Simulation summary

Within r²SCAN on an unrelaxed geometry taken from a crystal, gaseous W(iPr-guan)(C3H7N)Cl3 (C3H7N has SMILES CC(C)[N-2]) (from the crystal with space group P-1, 2 formula units per primitive cell, an ordered model of a disordered crystal) is found to have an energy of the S = 1 state relative to the S = 0 state of 216 kJ/mol. gaseous Ti(C13H15)(C7H7) (C13H15 has SMILES CC(C)(C)[c-]1ccc2ccccc21, C7H7 has SMILES C1=CC=C[CH-]C=C1) (from the crystal with space group P21/c, 4 formula units per primitive cell, hypothetical packing copied from the Zr analogue) was studied in r²SCAN on geometries relaxed in each spin, where its energy of the S = 1 state relative to the S = 0 state equals 84 kJ/mol.